Relaxed structures from a DFT study of Zr on Au's site at the 1/2⟨110⟩ edge dislocation in Au (Fm-3m)

They can include metastable forms and reference structures, such as a clean host or a free molecule. Learned potentials proposed many of the starting structures, and made any amorphous part.

The defect in the dipole's cell (Au743Zr), relaxed in PBEsol with the first 504 atoms held:
744
Lattice="45.2454 0 0 0.075 28.1256 2.5003 0 0 10.0012" pbc="T T T"
Au 8.725 1.284 0.74
Au 23.876 1.319 0.722
Au 11.742 1.388 0.701
Au 14.77 1.437 0.68
Au 17.816 1.442 0.676
Au 20.855 1.407 0.688
Au 36.059 7.801 0.727
Au 38.954 7.782 0.73
Au 41.85 7.791 0.73
Au 44.748 7.834 0.726
Au 2.397 7.917 0.72
Au 30.279 7.947 0.721
Au 33.164 7.853 0.723
Au 5.265 8.04 0.729
Au 27.429 8.082 0.746
Au 2.692 1.002 0.824
Au 5.706 1.143 0.784
Au 8.085 8.195 0.786
Au 24.631 8.24 0.828
Au 44.934 0.892 0.854
Au 10.857 8.327 0.906
Au 21.872 8.342 0.965
Au 19.122 8.338 1.106
Au 13.607 8.359 1.054
Au 16.362 8.323 1.15
Au 13.216 3.692 1.431
Au 16.287 3.703 1.404
Au 19.368 3.695 1.414
Au 7.133 3.493 1.539
Au 25.469 3.533 1.517
Au 10.166 3.622 1.484
Au 22.427 3.647 1.46
Au 1.121 3.234 1.616
Au 43.388 3.154 1.634
Au 4.117 3.352 1.584
Au 40.397 10.148 1.553
Au 0.866 10.234 1.57
Au 34.683 10.187 1.561
Au 37.539 10.153 1.553
Au 43.256 10.17 1.56
Au 3.706 10.35 1.588
Au 31.834 10.263 1.575
Au 29.002 10.393 1.602
Au 6.524 10.511 1.628
Au 26.188 10.561 1.65
Au 0.771 17.392 1.59
Au 9.333 10.673 1.691
Au 23.378 10.706 1.72
Au 3.58 17.543 1.659
Au 6.395 17.71 1.705
Au 9.23 17.838 1.727
Au 12.082 17.915 1.736
Au 14.941 17.947 1.742
Au 17.8 17.95 1.741
Au 20.657 17.926 1.733
Au 23.508 17.863 1.718
Au 12.148 10.764 1.77
Au 14.959 10.774 1.836
Au 17.758 10.766 1.849
Au 20.563 10.766 1.799
Au 14.734 5.961 2.128
Au 17.836 5.956 2.11
Au 11.62 5.932 2.216
Au 20.948 5.943 2.174
Au 27.104 5.74 2.337
Au 8.536 5.837 2.303
Au 24.056 5.868 2.272
Au 38.944 5.437 2.425
Au 33.065 5.519 2.405
Au 36.009 5.46 2.419
Au 41.877 5.451 2.424
Au 44.818 5.5 2.414
Au 2.53 5.586 2.391
Au 30.101 5.614 2.378
Au 5.511 5.705 2.356
Au 41.815 12.536 2.389
Au 44.653 12.575 2.41
Au 2.242 12.672 2.435
Au 22.379 27.209 2.439
Au 13.37 27.258 2.431
Au 16.373 27.289 2.425
Au 19.377 27.273 2.427
Au 5.064 12.825 2.466
Au 7.881 12.995 2.504
Au 24.837 13.035 2.514
Au 10.707 13.117 2.546
Au 2.024 19.863 2.49
Au 4.35 26.916 2.527
Au 7.366 27.061 2.485
Au 10.372 27.181 2.451
Au 22.01 13.134 2.558
Au 13.537 13.169 2.586
Au 16.361 13.175 2.608
Au 19.182 13.169 2.596
Au 4.832 20.02 2.564
Au 7.691 20.152 2.58
Au 10.581 20.245 2.574
Au 13.479 20.298 2.568
Au 16.376 20.317 2.565
Au 19.271 20.307 2.564
Au 22.166 20.265 2.566
Au 1.331 26.782 2.569
Au 10.233 1.343 3.22
Au 13.253 1.419 3.188
Au 16.292 1.444 3.176
Au 19.338 1.43 3.18
Au 22.366 1.37 3.203
Au 34.611 7.822 3.225
Au 37.507 7.788 3.229
Au 40.402 7.783 3.231
Au 43.299 7.808 3.229
Au 0.952 7.87 3.223
Au 31.719 7.895 3.221
Au 3.836 7.973 3.221
Au 28.848 8.009 3.228
Au 6.682 8.115 3.25
Au 1.189 0.941 3.341
Au 4.198 1.07 3.305
Au 7.216 1.216 3.263
Au 26.023 8.162 3.279
Au 9.475 8.27 3.34
Au 0.808 15.003 3.265
Au 3.63 15.142 3.306
Au 6.448 15.313 3.343
Au 23.248 8.304 3.393
Au 9.273 15.454 3.371
Au 12.109 15.536 3.394
Au 20.619 15.545 3.396
Au 23.454 15.48 3.37
Au 14.947 15.566 3.411
Au 17.783 15.567 3.412
Au 6.047 22.423 3.434
Au 9.021 22.534 3.402
Au 11.973 22.612 3.381
Au 20.78 22.63 3.375
Au 14.911 22.654 3.371
Au 17.844 22.66 3.369
Au 12.233 8.358 3.48
Au 20.498 8.352 3.541
Au 3.036 22.29 3.481
Au 14.983 8.34 3.616
Au 17.743 8.322 3.647
Au 14.748 3.701 3.913
Au 17.829 3.701 3.905
Au 20.9 3.68 3.934
Au 26.984 3.461 4.044
Au 8.648 3.562 4.013
Au 23.95 3.597 3.988
Au 11.689 3.666 3.956
Au 41.903 3.13 4.138
Au 44.876 3.189 4.128
Au 2.616 3.289 4.102
Au 5.622 3.421 4.063
Au 38.968 10.148 4.053
Au 33.257 10.219 4.068
Au 36.11 10.166 4.057
Au 41.827 10.155 4.056
Au 44.685 10.196 4.064
Au 2.288 10.285 4.078
Au 30.415 10.321 4.086
Au 5.117 10.426 4.105
Au 27.593 10.475 4.123
Au 2.176 17.46 4.127
Au 7.929 10.596 4.157
Au 24.784 10.642 4.183
Au 10.74 10.73 4.23
Au 4.986 17.629 4.186
Au 7.81 17.78 4.218
Au 10.655 17.883 4.233
Au 13.511 17.936 4.24
Au 19.228 17.942 4.238
Au 22.084 17.901 4.227
Au 16.371 17.952 4.243
Au 4.433 24.638 4.248
Au 7.445 24.777 4.207
Au 10.434 24.886 4.177
Au 22.317 24.912 4.167
Au 13.409 24.956 4.161
Au 16.376 24.985 4.156
Au 19.343 24.97 4.157
Au 21.971 10.748 4.261
Au 13.555 10.776 4.307
Au 19.159 10.769 4.331
Au 1.404 24.503 4.301
Au 16.359 10.767 4.351
Au 16.286 5.958 4.608
Au 19.389 5.955 4.633
Au 22.508 5.913 4.725
Au 13.179 5.955 4.667
Au 7.017 5.772 4.833
Au 25.588 5.808 4.809
Au 10.07 5.893 4.764
Au 37.477 5.444 4.924
Au 40.41 5.44 4.926
Au 1.049 5.539 4.904
Au 43.346 5.471 4.921
Au 4.016 5.642 4.875
Au 31.586 5.562 4.893
Au 28.608 5.674 4.86
Au 43.234 12.549 4.899
Au 0.826 12.616 4.923
Au 0.639 19.795 4.93
Au 11.871 27.226 4.939
Au 20.878 27.247 4.931
Au 14.871 27.28 4.927
Au 17.875 27.287 4.926
Au 3.654 12.743 4.95
Au 6.472 12.912 4.985
Au 26.247 12.959 4.994
Au 9.293 13.065 5.025
Au 23.424 13.094 5.036
Au 3.421 19.942 5.036
Au 2.84 26.845 5.049
Au 5.859 26.99 5.006
Au 8.871 27.126 4.967
Au 23.88 27.16 4.952
Au 12.122 13.151 5.067
Au 14.95 13.175 5.101
Au 17.771 13.173 5.106
Au 20.595 13.158 5.079
Au 6.256 20.09 5.077
Au 9.134 20.204 5.078
Au 12.03 20.277 5.071
Au 14.928 20.312 5.066
Au 17.823 20.316 5.064
Au 20.719 20.291 5.065
Au 45.068 26.729 5.089
Au 8.725 1.284 5.741
Au 23.876 1.319 5.722
Au 11.742 1.388 5.702
Au 14.77 1.437 5.68
Au 17.816 1.442 5.676
Au 20.855 1.407 5.689
Au 36.059 7.801 5.728
Au 38.954 7.782 5.73
Au 41.85 7.791 5.731
Au 44.748 7.834 5.727
Au 2.397 7.917 5.721
Au 30.279 7.947 5.722
Au 33.164 7.853 5.723
Au 5.265 8.04 5.729
Au 27.429 8.082 5.746
Au 44.638 14.96 5.743
Au 2.692 1.002 5.825
Au 5.706 1.143 5.785
Au 8.085 8.195 5.787
Au 24.631 8.24 5.829
Au 2.22 15.065 5.786
Au 5.039 15.228 5.826
Au 44.934 0.892 5.855
Au 10.857 8.327 5.907
Au 7.859 15.39 5.858
Au 24.869 15.425 5.856
Au 10.69 15.503 5.884
Au 22.037 15.52 5.884
Au 13.528 15.556 5.904
Au 16.365 15.569 5.914
Au 19.2 15.56 5.907
Au 7.538 22.482 5.917
Au 10.499 22.578 5.89
Au 13.443 22.638 5.875
Au 19.311 22.649 5.871
Au 22.252 22.601 5.881
Au 16.378 22.661 5.87
Au 21.872 8.342 5.966
Au 1.511 22.229 6.014
Au 4.548 22.358 5.955
Au 19.122 8.338 6.106
Au 13.607 8.359 6.054
Au 16.362 8.323 6.15
Au 13.216 3.692 6.431
Au 16.287 3.703 6.404
Au 19.368 3.695 6.415
Au 7.133 3.493 6.54
Au 25.469 3.533 6.517
Au 10.166 3.622 6.485
Au 22.427 3.648 6.46
Au 1.121 3.234 6.617
Au 43.388 3.154 6.635
Au 4.117 3.352 6.585
Au 40.397 10.148 6.554
Au 0.866 10.234 6.57
Au 34.683 10.187 6.562
Au 37.539 10.153 6.554
Au 43.256 10.17 6.56
Au 3.706 10.35 6.589
Au 31.834 10.263 6.576
Au 29.002 10.393 6.602
Au 6.524 10.511 6.628
Au 26.188 10.561 6.65
Au 0.771 17.392 6.591
Au 9.333 10.673 6.692
Au 23.378 10.706 6.721
Au 3.58 17.543 6.66
Au 6.395 17.71 6.705
Au 9.23 17.838 6.727
Au 12.082 17.915 6.737
Au 14.941 17.947 6.742
Au 17.8 17.95 6.742
Au 20.657 17.926 6.733
Au 23.508 17.863 6.719
Au 5.942 24.71 6.727
Au 8.942 24.836 6.69
Au 11.923 24.926 6.667
Au 20.829 24.947 6.661
Au 14.893 24.976 6.658
Au 17.859 24.983 6.656
Au 12.148 10.764 6.77
Au 14.959 10.774 6.837
Au 17.758 10.766 6.85
Au 20.563 10.766 6.8
Au 2.92 24.567 6.774
Au 14.734 5.961 7.129
Au 17.836 5.956 7.11
Au 11.62 5.933 7.217
Au 20.948 5.943 7.175
Au 27.104 5.74 7.338
Au 8.536 5.837 7.304
Au 24.056 5.868 7.272
Au 38.944 5.437 7.426
Au 33.065 5.519 7.405
Au 36.009 5.46 7.42
Au 41.877 5.451 7.425
Au 44.818 5.5 7.414
Au 2.53 5.586 7.392
Au 30.101 5.614 7.378
Au 5.511 5.705 7.356
Au 41.815 12.536 7.39
Au 44.653 12.575 7.411
Au 2.242 12.672 7.436
Au 22.379 27.209 7.44
Au 13.37 27.258 7.432
Au 16.373 27.289 7.426
Au 19.377 27.273 7.427
Au 5.064 12.825 7.467
Au 7.881 12.995 7.505
Au 24.837 13.035 7.515
Au 10.707 13.117 7.547
Au 2.024 19.863 7.491
Au 4.35 26.916 7.527
Au 7.366 27.061 7.486
Au 10.372 27.181 7.452
Au 22.01 13.134 7.559
Au 13.537 13.169 7.587
Au 16.361 13.175 7.608
Au 19.182 13.169 7.597
Au 4.832 20.02 7.564
Au 7.691 20.152 7.581
Au 10.581 20.245 7.575
Au 13.479 20.298 7.568
Au 16.376 20.317 7.565
Au 19.271 20.307 7.565
Au 22.166 20.265 7.567
Au 1.331 26.782 7.57
Au 10.233 1.343 8.22
Au 13.253 1.419 8.188
Au 16.292 1.444 8.177
Au 19.338 1.43 8.18
Au 22.366 1.37 8.203
Au 34.611 7.822 8.226
Au 37.507 7.788 8.23
Au 40.402 7.783 8.231
Au 43.299 7.808 8.229
Au 0.952 7.87 8.224
Au 31.719 7.895 8.221
Au 3.836 7.973 8.222
Au 28.848 8.009 8.229
Au 1.189 0.941 8.341
Au 4.198 1.07 8.306
Au 7.216 1.216 8.263
Au 6.682 8.115 8.25
Au 26.023 8.162 8.279
Au 9.475 8.27 8.34
Au 0.808 15.003 8.265
Au 3.63 15.142 8.307
Au 6.448 15.313 8.344
Au 23.248 8.304 8.393
Au 9.273 15.454 8.372
Au 12.109 15.536 8.395
Au 20.619 15.545 8.397
Au 23.454 15.48 8.37
Au 14.947 15.566 8.411
Au 17.783 15.567 8.413
Au 6.047 22.423 8.435
Au 9.021 22.534 8.402
Au 11.973 22.612 8.381
Au 20.78 22.63 8.375
Au 14.911 22.654 8.372
Au 17.844 22.66 8.37
Au 12.233 8.358 8.481
Au 20.498 8.352 8.541
Au 3.036 22.29 8.481
Au 14.983 8.34 8.616
Au 17.743 8.322 8.647
Au 14.749 3.701 8.913
Au 17.829 3.701 8.905
Au 20.9 3.68 8.934
Au 26.984 3.461 9.044
Au 8.648 3.562 9.013
Au 23.95 3.597 8.989
Au 11.689 3.666 8.957
Au 41.903 3.13 9.139
Au 44.876 3.189 9.128
Au 2.616 3.289 9.102
Au 5.622 3.421 9.064
Au 38.968 10.148 9.053
Au 33.257 10.219 9.068
Au 36.11 10.166 9.057
Au 41.827 10.155 9.056
Au 44.685 10.196 9.065
Au 2.288 10.285 9.078
Au 30.415 10.321 9.087
Au 5.117 10.426 9.106
Au 27.593 10.475 9.123
Au 2.176 17.46 9.128
Au 7.928 10.596 9.157
Au 24.784 10.642 9.183
Au 10.74 10.73 9.23
Au 4.986 17.629 9.186
Au 7.81 17.78 9.219
Au 10.655 17.883 9.233
Au 13.511 17.936 9.24
Au 19.228 17.942 9.238
Au 22.084 17.901 9.227
Au 16.371 17.952 9.243
Au 4.433 24.638 9.249
Au 7.445 24.777 9.207
Au 10.434 24.886 9.177
Au 22.317 24.912 9.168
Au 13.409 24.956 9.161
Au 16.376 24.985 9.156
Au 19.343 24.97 9.158
Au 21.971 10.748 9.261
Au 13.555 10.776 9.308
Au 19.159 10.769 9.332
Au 1.404 24.503 9.301
Au 16.359 10.767 9.352
Au 16.286 5.958 9.609
Au 19.389 5.955 9.633
Au 22.508 5.913 9.726
Au 13.179 5.955 9.667
Au 7.017 5.772 9.833
Au 25.588 5.808 9.81
Au 10.07 5.893 9.765
Au 37.477 5.444 9.924
Au 40.41 5.44 9.926
Au 1.049 5.539 9.905
Au 43.346 5.471 9.921
Au 4.016 5.642 9.875
Au 31.586 5.562 9.893
Au 28.608 5.674 9.86
Au 43.234 12.549 9.9
Au 0.826 12.616 9.923
Au 0.639 19.795 9.93
Au 11.871 27.226 9.94
Au 20.878 27.247 9.932
Au 14.871 27.28 9.928
Au 17.875 27.287 9.926
Au 3.654 12.743 9.951
Au 6.472 12.912 9.985
Au 26.247 12.959 9.995
Au 9.293 13.065 10.026
Au 23.424 13.094 10.037
Au 3.421 19.942 10.036
Au 2.84 26.845 10.049
Au 5.859 26.99 10.006
Au 8.871 27.126 9.967
Au 23.88 27.16 9.953
Au 12.122 13.151 10.068
Au 14.95 13.175 10.101
Au 17.771 13.173 10.107
Au 20.595 13.158 10.08
Au 6.256 20.09 10.078
Au 9.134 20.204 10.079
Au 12.03 20.277 10.071
Au 14.928 20.312 10.066
Au 17.823 20.316 10.065
Au 20.719 20.291 10.066
Au 45.068 26.729 10.089
Au 44.638 14.96 10.743
Au 2.22 15.065 10.787
Au 5.039 15.228 10.826
Au 7.859 15.39 10.859
Au 24.869 15.425 10.856
Au 10.69 15.503 10.884
Au 22.037 15.52 10.884
Au 13.528 15.556 10.905
Au 16.365 15.569 10.915
Au 19.2 15.56 10.907
Au 7.538 22.482 10.917
Au 10.499 22.578 10.89
Au 13.443 22.638 10.875
Au 19.311 22.649 10.872
Au 22.252 22.601 10.882
Au 16.378 22.661 10.87
Au 1.511 22.229 11.014
Au 4.548 22.358 10.956
Au 5.941 24.71 11.727
Au 8.942 24.836 11.691
Au 11.923 24.926 11.668
Au 20.829 24.947 11.661
Au 14.893 24.976 11.658
Au 17.859 24.983 11.656
Au 2.92 24.567 11.774
Au 32.926 0.919 0.844
Au 29.907 1.052 0.816
Au 26.897 1.184 0.768
Au 35.933 0.842 0.862
Au 38.943 0.823 0.87
Au 41.935 0.826 0.867
Au 37.454 3.124 1.636
Au 40.425 3.122 1.641
Au 34.484 3.178 1.621
Au 31.501 3.263 1.603
Au 28.49 3.395 1.57
Au 31.97 17.412 1.595
Au 29.161 17.581 1.655
Au 26.344 17.746 1.698
Au 38.978 19.782 2.129
Au 41.748 19.747 2.205
Au 36.201 19.781 2.187
Au 36.144 12.545 2.392
Au 38.98 12.532 2.38
Au 33.307 12.595 2.415
Au 30.475 12.709 2.441
Au 33.468 19.738 2.399
Au 44.502 19.751 2.358
Au 27.655 12.873 2.475
Au 30.707 19.889 2.498
Au 28.4 26.96 2.515
Au 25.385 27.099 2.47
Au 27.91 20.058 2.556
Au 25.054 20.182 2.571
Au 34.449 26.723 2.596
Au 37.49 26.672 2.618
Au 40.524 26.657 2.612
Au 43.558 26.692 2.602
Au 31.412 26.831 2.566
Au 25.386 1.256 3.245
Au 34.752 14.948 3.226
Au 37.577 14.929 3.19
Au 40.396 14.926 3.188
Au 43.224 14.935 3.221
Au 34.428 0.882 3.346
Au 31.422 0.978 3.33
Au 28.409 1.11 3.293
Au 31.92 15.025 3.267
Au 29.1 15.184 3.307
Au 26.282 15.355 3.342
Au 37.433 0.823 3.366
Au 40.436 0.814 3.37
Au 43.435 0.854 3.363
Au 26.693 22.46 3.428
Au 23.728 22.563 3.392
Au 32.778 22.206 3.547
Au 29.695 22.328 3.461
Au 42.11 22.136 3.643
Au 35.864 22.16 3.643
Au 45.219 22.181 3.553
Au 39.005 22.146 3.653
Au 38.99 17.338 3.935
Au 36.19 17.33 3.973
Au 41.793 17.322 3.968
Au 44.608 17.347 4.049
Au 35.969 3.141 4.134
Au 38.938 3.116 4.139
Au 32.995 3.211 4.119
Au 30 3.324 4.089
Au 33.372 17.341 4.072
Au 30.566 17.493 4.131
Au 27.757 17.671 4.181
Au 24.929 17.811 4.21
Au 28.311 24.681 4.24
Au 25.304 24.814 4.195
Au 31.34 24.537 4.289
Au 34.387 24.449 4.358
Au 37.466 24.405 4.379
Au 40.542 24.396 4.378
Au 43.606 24.416 4.351
Au 37.61 19.78 4.635
Au 40.375 19.77 4.647
Au 34.861 19.739 4.793
Au 43.128 19.734 4.78
Au 34.54 5.486 4.913
Au 37.563 12.535 4.883
Au 40.398 12.532 4.882
Au 31.889 12.643 4.928
Au 34.725 12.565 4.901
Au 32.097 19.828 4.943
Au 29.064 12.788 4.958
Au 29.32 19.984 5.04
Au 29.911 26.885 5.038
Au 26.891 27.032 4.994
Au 26.487 20.125 5.071
Au 23.611 20.229 5.07
Au 35.963 26.685 5.106
Au 39.008 26.66 5.115
Au 42.044 26.667 5.112
Au 32.93 26.763 5.078
Au 36.166 14.929 5.707
Au 38.987 14.927 5.683
Au 41.81 14.925 5.701
Au 32.93 0.914 5.844
Au 29.919 1.038 5.813
Au 26.898 1.184 5.768
Au 33.336 14.968 5.755
Au 30.51 15.101 5.79
Au 27.692 15.274 5.826
Au 35.927 0.837 5.861
Au 38.93 0.81 5.868
Au 41.935 0.827 5.867
Au 28.193 22.399 5.947
Au 25.208 22.516 5.909
Au 31.201 22.265 6.011
Au 43.664 22.15 6.1
Au 34.316 22.169 6.089
Au 37.48 22.146 6.161
Au 40.557 22.138 6.166
Au 37.598 17.333 6.443
Au 40.395 17.329 6.442
Au 34.79 17.332 6.516
Au 43.201 17.324 6.507
Au 37.452 3.12 6.637
Au 40.42 3.117 6.639
Au 34.483 3.172 6.626
Au 31.502 3.26 6.605
Au 28.495 3.389 6.569
Au 31.969 17.421 6.599
Au 29.163 17.587 6.66
Au 26.346 17.747 6.698
Au 26.806 24.751 6.718
Au 23.808 24.868 6.68
Au 32.863 24.482 6.817
Au 45.13 24.45 6.828
Au 29.825 24.607 6.765
Au 35.922 24.406 6.861
Au 39.008 24.398 6.883
Au 42.077 24.4 6.872
Au 39.005 19.782 7.123
Au 41.758 19.746 7.208
Au 36.253 19.754 7.19
Au 33.488 19.76 7.349
Au 36.143 12.54 7.392
Au 38.984 12.523 7.377
Au 33.305 12.591 7.418
Au 30.475 12.709 7.443
Au 44.506 19.75 7.357
Au 27.656 12.874 7.475
Au 30.728 19.905 7.506
Au 28.404 26.957 7.517
Au 25.384 27.1 7.472
Au 27.916 20.059 7.564
Au 25.055 20.182 7.573
Au 34.448 26.717 7.585
Au 37.476 26.662 7.609
Au 40.525 26.657 7.617
Au 43.56 26.692 7.603
Au 31.427 26.819 7.559
Au 25.386 1.256 8.245
Au 34.75 14.94 8.224
Au 37.587 14.905 8.185
Au 40.401 14.923 8.189
Au 43.225 14.935 8.222
Au 31.427 0.972 8.331
Au 28.408 1.11 8.29
Au 31.917 15.032 8.269
Au 29.1 15.19 8.308
Au 26.283 15.356 8.342
Au 37.43 0.817 8.368
Au 40.434 0.812 8.366
Au 34.43 0.874 8.353
Au 43.436 0.854 8.364
Au 26.698 22.46 8.424
Au 23.728 22.563 8.394
Au 32.793 22.219 8.541
Au 29.699 22.33 8.491
Au 35.857 22.142 8.618
Au 42.109 22.137 8.642
Au 45.218 22.181 8.555
Au 39.014 22.138 8.689
Au 38.999 17.327 8.936
Au 36.21 17.287 8.963
Au 41.798 17.32 8.971
Au 44.61 17.346 9.05
Au 35.97 3.141 9.133
Au 38.937 3.114 9.137
Au 32.995 3.211 9.118
Au 30.001 3.321 9.087
Au 33.381 17.355 9.055
Au 30.575 17.512 9.134
Au 27.759 17.671 9.182
Au 24.931 17.812 9.211
Au 28.316 24.68 9.243
Au 25.307 24.813 9.198
Au 31.332 24.545 9.284
Au 34.394 24.425 9.366
Au 37.467 24.397 9.361
Au 40.54 24.396 9.386
Au 43.605 24.416 9.352
Au 37.635 19.758 9.638
Au 34.894 19.708 9.741
Au 40.384 19.766 9.656
Au 43.133 19.734 9.781
Au 34.539 5.489 9.911
Au 37.562 12.533 9.886
Au 40.399 12.528 9.883
Au 31.89 12.646 9.929
Au 34.726 12.565 9.903
Au 32.152 19.853 9.949
Au 29.064 12.787 9.957
Au 29.344 19.983 10.037
Au 29.915 26.885 10.043
Au 26.891 27.031 9.991
Au 26.494 20.126 10.07
Au 23.613 20.229 10.07
Au 35.963 26.677 10.107
Au 38.998 26.653 10.116
Au 42.046 26.669 10.111
Au 32.937 26.753 10.081
Au 36.168 14.931 10.707
Au 38.989 14.923 10.685
Au 41.809 14.925 10.703
Au 33.337 14.976 10.749
Au 30.508 15.101 10.785
Au 27.691 15.272 10.826
Au 25.209 22.515 10.907
Au 31.275 22.279 11.02
Au 28.193 22.396 10.951
Zr 34.32 22.103 11.09
Au 37.384 22.147 11.138
Au 43.661 22.151 11.101
Au 40.551 22.139 11.171
Au 40.389 17.33 11.446
Au 34.786 17.331 11.514
Au 37.591 17.338 11.45
Au 43.2 17.325 11.508
Au 26.806 24.749 11.717
Au 23.808 24.868 11.679
Au 32.885 24.477 11.825
Au 45.131 24.451 11.828
Au 29.829 24.609 11.769
Au 35.894 24.4 11.865
Au 38.988 24.394 11.881
Au 42.078 24.4 11.872
